* Fe2Co [Fmmm]: PBE lattice constant a 2.833 Å, lattice constant b 4.035 Å, lattice constant c 12.05 Å, density 8.227 g/cm³, mean distance to the nearest neighbour 2.449 Å, shortest distance between two atoms 2.449 Å
* W2Se3Te [P-3m1], Cl substituting for Se (site 1 of 3), 1 in 18: PBE+D3(BJ) lattice constant a 3.328 Å, lattice constant c 26.03 Å, mean distance from the doped site to its 3 nearest neighbours 2.514 Å, change in volume per atom -0.454 %
* rhombohedral BiFe₂MnO₆ [R3, no. 146]: PBEsol (remark: not the ground state) lattice constant a 5.263 Å, lattice constant c 14.20 Å, density 6.898 g/cm³, mean distance to the nearest neighbour 1.975 Å, mean distance from Fe to its 3 nearest neighbours 1.973 Å
* Mg2CdZnS4 [Pm]: PBEsol lattice constant a 6.874 Å, lattice constant b 3.968 Å, lattice constant c 6.914 Å, density 3.317 g/cm³, mean distance to the nearest neighbour 2.392 Å, mean distance from Cd to its 4 nearest neighbours 2.509 Å
* cubic GaLu₂Mg [Fm3̄m, no. 225]: PBEsol lattice constant a 7.046 Å, density 8.431 g/cm³, mean distance to the nearest neighbour 3.051 Å, shortest distance between two atoms 3.051 Å
* triclinic C₂O₄Pb [P1̄, no. 2]: rev-vdW-DF2 lattice constant a 5.536 Å, lattice constant b 5.670 Å, lattice constant c 6.841 Å, density 5.319 g/cm³, mean distance to the nearest neighbour 1.440 Å, mean spacing of the layers 4.174 Å
* hexagonal ordered Ta₀.₅Nb₀.₅C [P6̄m2, no. 187], oxygen dopant on a carbon site (O_{C}) (next to 3 Nb and 2 Ta), 25% O: PBE lattice constant a 3.711 Å, lattice constant c 4.410 Å, mean distance from the doped site to its 5 nearest neighbours 2.186 Å, change in volume per atom -0.417 %
* rhombohedral graphite (C) [R3̄m, no. 166]: rev-vdW-DF2 lattice constant a 2.466 Å, mean distance to the nearest neighbour 1.424 Å; vs measured: a = 2.461, c = 10.061 Å (graphite β, rhombohedral, hexagonal axes)
* MgZnO2 [P-4m2], Al substituting for Mg, 1 in 8: PBEsol lattice constant a 3.248 Å, lattice constant c 4.495 Å, mean distance from the doped site to its 4 nearest neighbours 1.803 Å, change in volume per atom 0.101 %
* hexagonal Cu₃Ge [P6̄m2, no. 187], arsenic dopant on a germanium site (As_{Ge}), 1 in 9: PBEsol lattice constant a 2.697 Å, lattice constant c 8.192 Å, mean distance from the doped site to its 12 nearest neighbours 2.668 Å, change in volume per atom 0.427 %
* tetragonal Mn₂Sb [P4/nmm, no. 129]: PBEsol (remark: not the ground state) lattice constant a 3.872 Å, lattice constant c 6.285 Å, density 8.162 g/cm³, mean distance to the nearest neighbour 2.644 Å, shortest distance between two atoms 2.639 Å; vs measured: a = 4.08, c = 6.55 Å (C38), density = 7 g/cm³
* Rb4HCl3 [P4/mmm]: PBEsol lattice constant a 4.573 Å, lattice constant c 12.84 Å
* trigonal ordered ZnS₀.₅Se₀.₅ [P3m1, no. 156], under +3% of biaxial strain in the (0001) plane: PBE lattice constant a 4.067 Å, lattice constant c 6.382 Å
* tetragonal ordered Sc₀.₇₅Al₀.₂₅N [I4/mmm, no. 139], sulfur dopant on a nitrogen site (S_{N}) (next to 1 Al and 5 Sc), 1 in 16: PBE lattice constant a 4.542 Å, lattice constant c 8.816 Å, mean distance from the doped site to its 6 nearest neighbours 2.415 Å, change in volume per atom 4.415 %
* zinc-blende AlN, phosphorus dopant on a nitrogen site (P_{N}), 1 in 27: PBEsol lattice constant a 4.418 Å, mean distance from the doped site to its 4 nearest neighbours 2.175 Å, change in volume per atom 2.812 %
* tetragonal FNSrZn [P4/nmm, no. 129], lanthanum dopant on a strontium site (La_{Sr}), 12.5% La: PBEsol lattice constant a 3.657 Å, lattice constant c 8.423 Å, change in volume per atom 0.478 %
* rhombohedral CHf₂O [R3̄m, no. 166], nitrogen dopant on an oxygen site (N_{O}), 14.3% N: PBE lattice constant a 3.253 Å, lattice constant c 16.07 Å, mean distance from the doped site to its 6 nearest neighbours 2.318 Å, change in volume per atom -0.249 %
* CuAu-type In₀.₅Ga₀.₅As, magnesium dopant on an indium site (Mg_{In}), 1 in 8: PBEsol lattice constant a 4.136 Å, lattice constant c 5.923 Å, mean distance from the doped site to its 4 nearest neighbours 2.566 Å, change in volume per atom -0.602 %
* Co2Ag [I4/mmm]: PBEsol lattice constant a 2.670 Å, lattice constant c 10.59 Å, density 9.931 g/cm³, mean distance to the nearest neighbour 2.443 Å, shortest distance between two atoms 2.330 Å
* PdCd3, (111) film, about 7 Å thick: PBEsol lattice constant a 5.892 Å, mean distance to the nearest neighbour 2.855 Å, height between the outermost atoms 5.098 Å
* spinel In₂O₄Zn, germanium dopant on an indium site (Ge_{In}), 25% Ge: PBEsol lattice constant a 8.853 Å, mean distance from the doped site to its 6 nearest neighbours 2.005 Å, change in volume per atom -2.155 %
* In2PSb, (11-20) film, about 9 Å thick ({110} on the underlying cubic axes): PBE lattice constant a 7.711 Å, lattice constant b 7.746 Å, mean distance to the nearest neighbour 2.637 Å, height between the outermost atoms 7.733 Å
* trigonal Hf₆NiSb₂ [P31m, no. 157], indium dopant on an antimony site (In_{Sb}), 1 in 6: PBE lattice constant a 7.747 Å, lattice constant c 3.608 Å, mean distance from the doped site to its 9 nearest neighbours 3.001 Å, change in volume per atom 0.224 %
* tetragonal CTi₂ [I4₁/amd, no. 141], phosphorus dopant on a carbon site (P_{C}), 1 in 8: PBEsol lattice constant a 6.105 Å, lattice constant c 8.703 Å, mean distance from the doped site to its 6 nearest neighbours 2.306 Å, change in volume per atom 3.858 %